Simulation summary

crystal, system, method, remark, result
"Si(111), with one Cl on each top Si atom, after replacing 2.6 Cl per nm² by F", "reaction Cl(surface) + 1/2 F2(g) → F(surface) + 1/2 Cl2(g), 1.15 nm² cell", HSE06//r2SCAN+rVV10, r2SCAN+rVV10 missed its lab check on metals, "cumulative average reaction energy up to this coverage, starting from zero -2.16 eV"
"initially bare Ge(100), with buckled dimers (p(2×2)), after adsorbing 4.7 Br per nm²", "reaction 1/2 Br2(g) → Br(surface), 1.28 nm² cell", RPBE//r2SCAN+rVV10, r2SCAN+rVV10 missed its lab check on metals, "cumulative average reaction energy up to this coverage, starting from zero -1.44 eV; mean differential reaction energy over the coverage step from 3.1 per nm² to this coverage -1.28 eV"
originally bare TiN(100) in which 8.4 N per nm² were replaced by 2 O apiece, "reaction N(surface) + 2 H2O(g) → 2 O(surface) + NH3(g) + 1/2 H2(g), cell area 0.71 nm²", r2SCAN+rVV10, "not checked against measurements; a rebuilt layer, which a real surface needn't reach", "cumulative average reaction energy up to this coverage, starting from zero -2.36 eV; mean differential reaction energy over the coverage step from 5.6 per nm² to this coverage -2.69 eV"
originally bare RuO2(110) in which 3.4 O per nm² were replaced by 2 Cl apiece, "reaction O(surface) + Cl2(g) → 2 Cl(surface) + 1/2 O2(g), cell area 1.18 nm²", r2SCAN+rVV10, not checked against measurements; its electronic state is in doubt, "cumulative average reaction energy up to this coverage, starting from zero -1.64 eV"
"initially bare Si0.5Ge0.5(100), with buckled dimers (p(2×2)), after adsorbing 6.5 Br per nm²", "reaction 1/2 Br2(g) → Br(surface), cell area 1.23 nm²", rev-vdW-DF2//r2SCAN+rVV10, r2SCAN+rVV10 missed its lab check on metals; one random arrangement of the alloy, "cumulative average reaction energy up to this coverage, starting from zero -1.94 eV; mean differential reaction energy over the coverage step from 4.9 per nm² to this coverage -1.87 eV"
"β-Si3N4(10-10) slab, initially clean, following replacement of nitrogen by fluorine (1.5 N nm⁻², 3 F for each)", "reaction N(surface) + 3 HF(g) → 3 F(surface) + NH3(g), cell area 1.32 nm²", rev-vdW-DF2//r2SCAN+rVV10, "not checked against measurements; a rebuilt layer, which a real surface needn't reach", "cumulative average reaction energy up to this coverage, starting from zero -7.27 eV; mean differential reaction energy over the coverage step from 0.8 per nm² to this coverage -5.98 eV"
initially clean Mo(110) after adsorption of 21.5 F atoms per nm², "reaction 1/2 F2(g) → F(surface), cell area 0.84 nm²", rev-vdW-DF2//r2SCAN+rVV10, "r2SCAN+rVV10 missed its lab check; a rebuilt layer, which a real surface needn't reach", "cumulative average reaction energy up to this coverage, starting from zero -3.58 eV; mean differential reaction energy over the coverage step from 14.3 per nm² to this coverage -2.83 eV"
hydroxyl-terminated alpha-Al2O3 (0001) (15.3 bridging OH per nm²) at a HF coverage of 2.9 per nm², "reaction HF(g) → HF(surface, split or whole), cell area 1.37 nm²", RPBE//r2SCAN+rVV10, "not checked against measurements; a rebuilt layer, which a real surface needn't reach", "cumulative average reaction energy up to this coverage, starting from zero -1.08 eV; mean differential reaction energy over the coverage step from 1.5 per nm² to this coverage -1.09 eV"
"initially bare Ru(0001), after adsorbing 4.0 Br per nm²", "reaction Br(g) → Br(surface), 0.76 nm² cell", r2SCAN+rVV10, this method missed its lab check, "cumulative average reaction energy up to this coverage, starting from zero -3.94 eV"
initially bare m-ZrO2(-111) after substitution of 10.5 O/nm² by 2 F per O removed, "reaction O(surface) + F2(g) → 2 F(surface) + 1/2 O2(g), cell area 1.33 nm²", rev-vdW-DF2//r2SCAN+rVV10, "not checked against measurements; a rebuilt layer, which a real surface needn't reach", "cumulative average reaction energy up to this coverage, starting from zero -4.46 eV"
"initially bare CoSi2(111), ending in a Si-Co-Si trilayer, after adsorbing 24.6 F per nm²", "reaction F(g) → F(surface), cell area 1.10 nm²", r2SCAN+rVV10, "not checked against measurements; a rebuilt layer, which a real surface needn't reach", "cumulative average reaction energy up to this coverage, starting from zero -4.95 eV"
"hydroxylated rutile SnO2(110), with 4.7 terminal OH and 4.7 bridging OH per nm², after replacing 9.3 OH per nm² by F", "reaction OH(surface) + HF(g) → F(surface) + H2O(g), 1.29 nm² cell", r2SCAN+rVV10, not checked against measurements; sensitive to the slab's thickness, "cumulative average reaction energy up to this coverage, starting from zero 0.00 eV; mean differential reaction energy over the coverage step from 7.0 per nm² to this coverage 0.25 eV"
"initially bare W(110), after adsorbing 10.6 H per nm²", "reaction 1/2 H2(g) → H(surface), 0.85 nm² cell", rev-vdW-DF2//r2SCAN+rVV10, r2SCAN+rVV10 missed its lab check, "cumulative average reaction energy up to this coverage, starting from zero -0.73 eV; mean differential reaction energy over the coverage step from 7.1 per nm² to this coverage -0.73 eV"
"F-adsorbed AlN(10-10) (θ = 4.3 F/nm², initially adsorbate-free surface)", "reaction F(g) → F(surface), cell area 0.93 nm²", HSE06//r2SCAN+rVV10, "not checked against measurements; a rebuilt layer, which a real surface needn't reach", "cumulative average reaction energy up to this coverage, starting from zero -4.89 eV"
initially clean Ir(111) after adsorption of 11.8 Br atoms per nm², "reaction 1/2 Br2(g) → Br(surface), cell area 0.76 nm²", r2SCAN+rVV10, "this method missed its lab check; a rebuilt layer, which a real surface needn't reach", "cumulative average reaction energy up to this coverage, starting from zero -1.29 eV; mean differential reaction energy over the coverage step from 7.9 per nm² to this coverage -0.44 eV"
hydroxylated anatase TiO2(001) with 4.7 terminal OH/nm² after adsorption of 6.2 HF/nm², "reaction HF(g) → HF(surface, split or whole), cell area 1.28 nm²", rev-vdW-DF2//r2SCAN+rVV10, "not checked against measurements; a rebuilt layer, which a real surface needn't reach", "cumulative average reaction energy up to this coverage, starting from zero -1.11 eV; mean differential reaction energy over the coverage step from 4.7 per nm² to this coverage -1.06 eV"